First-principles data

the F–Ar pair (neutral atoms, isolated) (lowest electronic state found, spin-unrestricted) was studied in scalar-relativistic r2SCAN, where its ⟨S**2⟩ at r = 2.4 Å equals 0.75.
Within r2SCAN on HSE06 geometries, a pair made of Si-site Al and a vacant N site (Al_Si–Va_N) in sinoite (Si2N2O) (charge +1, spin 1/2, about C1 symmetry) (remark: this charge is never the stable one; not fully relaxed) is found to have a net unpaired spin on all aluminum atoms combined of 0.01 electrons, a net unpaired spin on all nitrogen atoms combined of 0.25 electrons, a net unpaired spin on all oxygen atoms combined of 0.09 electrons and a net unpaired spin on all silicon atoms combined of 0.65 electrons.
gaseous AuMe3 (name: trimethylgold) was studied in binary-encounter-Bethe (BEB) theory on Hartree-Fock orbitals with an ωB97M-V threshold (remark: not checked against measurements; Hartree-Fock's electronic state may differ from DFT's), where its electron collisional ionisation rate coefficient in a Maxwellian plasma with kT_e = 2 eV equals 4.1e-16 m³/s, its electron collisional ionisation rate coefficient in a Maxwellian plasma with kT_e = 3 eV equals 3e-15 m³/s, its electron collisional ionisation rate coefficient in a Maxwellian plasma with kT_e = 5 eV equals 1.9e-14 m³/s and its electron collisional ionisation rate coefficient in a Maxwellian plasma with kT_e = 10 eV equals 9.9e-14 m³/s.
Be on B's site in h-BN [P63/mmc] was studied in r2SCAN+rVV10 with HSE06 band edges (remark: a further charge may be stable; this method missed its lab check), where its highest stable charge state equals 0.00 e and its lowest stable charge state equals -1 e.
Ruddlesden-Popper-type Sr2TiO4 ((001) film at +2% biaxial strain, space group I4/mmm) was studied in DFT-LDA (remark: not checked against measurements), where its total-energy difference (strained minus stress-free cell) equals 64.9 meV per formula unit and its mean biaxial stress (negative if compressive) equals 5.4 GPa.
One triplet O2 molecule in silicon oxycarbide (amorphous, 9 at% C, 0 at% H, model formula Si42C10O64) (at one cell's bottleneck, in a ring of 10 Si, 1 C and 9 O atoms, centred 2.35 Å from the nearest atom of the undisturbed glass, closest contact O to O 2.49 Å) was studied in r2SCAN+rVV10 (remark: the glass is a bond-switching model; the search can miss sites where the gas takes an electron or reacts), where its hop length equals 5.6 Å, its largest net atomic displacement in the glass network on barrier crossing equals 0.1 Å, its Em of that single hop from its higher-energy site (coarser settings) equals 0.59 eV and its activation energy for that single hop out of the deeper well (coarser computational settings) equals 0.62 eV.
A C atom (bonded to H, 2 C and Mg; one of 7 alike) of intact adsorbed MgCp2 on β-Si3N4 (0001) with surface densities of 6.0 nm⁻² for NH2 and 6.0 nm⁻² for NH (coverage 0.67 per nm²) was studied in PBEsol ΔSCF on r2SCAN+rVV10 geometries (remark: its lab check passed, but had no case like this; partly dissociated, with a bond stretched by over 18%), where its C 1s BE (vs. E_vac of the adsorbate-free surface, one-point calibration to experiment) equals 288.09 eV.
Within r2SCAN meta-GGA, W on In's site next to interstitial F in InGaZnO4 [P2/m] (with its cations ordered, in its lowest form at each charge) (remark: not checked against measurements) is found to have a charge-state +1 relaxation volume, Fermi level pinned to the valence band edge of 7.6 Å3 and a relaxation volume for q = +1, EF at the CBM of 10.7 Å3.
Within HSE06 on r2SCAN+rVV10 geometries, a parallel bilayer of WSi2N4 in AbBcBbA BcCaCcB stacking (sites lettered from the bottom, anions in capitals) (remark: not checked against measurements) is found to have a valence-band maximum (VBM) at Γ vs. vacuum above the slab of -5.420 eV, a layer-projected weight of the valence band maximum (VBM) on layer 1 from the bottom of 92 %, a layer-projected weight of the valence band maximum (VBM) on layer 2 from the bottom of 8 %, a conduction band minimum at K relative to the top vacuum level of -2.824 eV, a share of the CBM partial charge density in layer 1 from the bottom of 0.00 % and a share of the CBM partial charge density in layer 2 from the bottom of 100 %.
Within r2SCAN+rVV10, Cd-doped m-ZrO2 (P21/c), 6.25 cat% Cd, with 3.12% compensating O vacancies (stress-free, one quasi-random Zr30Cd2O62 cell) (remark: not checked against measurements) is found to have a ΔE relative to the polar Pca2_1 phase of -25.3 meV per formula unit.
Within transition-state theory on RPBE with PBEsol's prefactor, a single Ti adatom on Ti(0001) under 1.5% biaxial compressive strain (remark: not checked against measurements; only a scale, as the barrier is under 3 kT) is found to have a per-path rate constant for hopping in the lowest-barrier direction at 250 °C of 8.3e+10 s⁻¹ and a per-path rate constant for hopping in the lowest-barrier direction at 400 °C of 1.4e+11 s⁻¹.
Within PBE0-D3(BJ), the gas-phase reaction NiCl2(OH2) → NiCl2 + H2O (remark: this method missed its lab check) is found to have a bond dissociation energy at 298 K (as an enthalpy) of 74.3 kJ/mol and a ΔS(298 K, 1 bar) for the reaction of 112 J/(mol K).
W-substitutional Co in freestanding ML 2H-WSe2 was studied in rev-vdW-DF2 (remark: such values missed their lab check), where its E(−1/−2) - E_VBM equals 1.96 eV, its E_CBM - E(−1/−2) equals -0.36 eV and its CTL (-1/-2) w.r.t. vacuum equals -3.36 eV.
the 180° domain wall on (31-40) in wurtzite MgTe (an IDB* with a kink every 3½ cells, whose step moves those kinks) was studied in r2SCAN+rVV10, where its average length of the bonds formed by Mg within a ferroelectric domain equals 2.789 Å, its mean bond length dav of Mg in the domain-wall layer equals 2.788 Å and its mean bond length about Mg atoms at the energy maximum along the wall-migration path equals 2.784 Å.
The reaction Al* + 3 F* + 3 SiI4(g) → Al vacancy + AlI3(g) + 3 SiFI3(g) at a top Al atom (originally bonded to 3 O and 3 F) on fluorinated alpha-Al2O3(0001), 15.3 F/nm² (1.37 nm² cell) was studied in ωB97M-V//r2SCAN+rVV10 (remark: r2SCAN+rVV10 missed its lab check on which materials etch), where its energy of the overall reaction per atom removed equals 3.91 eV.
A Ga atom (bonded to 4 O; 3.14 Å from the defect) at interstitial H (charge +1; as a hydroxyl; nearest metals Ga at 2.4 Å, Zn at 2.4 Å, Ga at 2.6 Å, In at 2.9 Å and Ga at 3.1 Å) in amorphous In-Ga-Zn oxide (In:Ga:Zn = 1:3:6) was studied in r2SCAN meta-GGA (remark: such values missed their lab check; a learned potential made the glass; the sign means little, as η is near 1), where its ⁷¹Ga C_Q equals 25.8 MHz and its quadrupolar asymmetry parameter ηQ equals 0.98.